crystal  space group  theory  remark  result
ZrVN$_{2}$  #123  DFT-LDA  doubtful  formation energy per atom -1.6 eV/atom
AlBi2FeO6  R3  DFT (PBE)  doubtful  hole effective mass (harmonic mean over directions) 5.545 m_e